Simulation summary

| compound | case | functional | remark | lower limit of log10 of the uptake-rate ratio Cu(111)/HfO<sub>2</sub> at 150 °C | lower limit of log10 of the uptake-rate ratio Cu(111)/HfO<sub>2</sub> at 250 °C | lower limit of log10 of the uptake-rate ratio Cu(111)/HfO<sub>2</sub> at 350 °C | upper estimate of log10 of the uptake rate on Cu(111) relative to HfO<sub>2</sub> at 150 °C | upper estimate of log10 of the uptake rate on Cu(111) relative to HfO<sub>2</sub> at 250 °C | upper estimate of log10 of the uptake rate on Cu(111) relative to HfO<sub>2</sub> at 350 °C |
|---|---|---|---|---|---|---|---|---|---|
| bare Cu(111) versus amorphous HfO2 with 6.7 OH per nm² | initial uptake of tetrakis(tert-butoxo)hafnium after the inhibitor bis(dimethylamino)dimethylsilane (100 Pa; a full layer wherever it stays), precursor at 10 Pa | transition-state theory on optB88-vdW//r2SCAN+rVV10 (no better than guessing on published processes) | r2SCAN+rVV10 missed its lab check on sticking probabilities; first steps on ideal surfaces, not a film's selectivity; one patch of a glass that a learned potential made; the limits are for a further step that takes 1 s or no time; this approach missed its lab check on selectivity; uptake on HfO2 is rough | -0.5 | 5.8 | 3.0 | 9.6 | 8.8 | 7.4 |